Calculated properties

[GGA-PBE] CoNi2Al3 in P-3m1, (10-10) face, film thickness 14.0 Å (remark: doubtful: it includes the strain energy of another functional's geometry): surface energy = 2.1 J/m²
[PBEsol+D3] MgAg3, (111) film, about 9 Å thick, with Cd for the outermost Ag: calculated band gap = 0.0 eV
[LDA] MgSc7 in P-6m2: volume = 22 Å³ per atom
[GGA-PBEsol] AuCuSn8 in C222, (010) face, film thickness 17.4 Å: work function = 4.1 eV
[GGA-PBEsol] Co2NiSi6 in Immm, (100) face, film thickness 7.5 Å: work function = 5.1 eV
[PW91] orthorhombic ruthenium diboride, (100) face, film thickness 7.1 Å (remark: doubtful: it includes the strain energy of another functional's geometry): surface energy = 2.6 J/m²
[rSCAN] IrRuNi2Cu4Al8 in Immm (remark: doubtful: it includes the strain energy of another functional's geometry): formation energy = -0.5 eV per atom
[GGA-PBEsol] Y3LuO3S3 in Pm: volume = 18 Å³ per atom
[PET-MAD-S 1.6+D3(BJ) (machine-learned potential)] BiSb3SeTe5 in Cm, P substituting for Se, 1 in 4: substitution energy = 1.3 eV
[revPBE] TiNbAlC in P-3m1, Vac_C^0 defect (next to 6 Ti), 32-atom simulation cell, with respect to the elemental phases (remark: doubtful: it includes the strain energy of another functional's geometry): formation energy = 2.9 eV
[HSE06@PBE] InGa3P2As2 in Cm, (010) face, film thickness 10.0 Å: electron affinity = 4.0 eV
[r²SCAN] PdNiGaAs in Pmn21, (100) surface, 7.0 Å film: calculated band gap = 0.0 eV
[GGA-PBEsol] RbFe2As2 in I4/mmm, K substituting for Rb, 1 in 5: lattice constant a = 3.694 Å, lattice constant c = 14.40 Å, mean distance from the doped site to its 20 nearest neighbours = 3.724 Å, change in volume per atom = -0.819 %
[PBE+D3(BJ)] 2H-VS2 in P63/mmc, sheet, 1 layer: electron affinity = 5.9 eV
[SevenNet-0 (machine-learned potential)] Cd2ZnSeTe2 in Imm2: volume = 32 Å³ per atom
[revTPSS] Hg4ZnSe5 in R3m, (11-20) surface, 8.7 Å film: electron affinity = 4.7 eV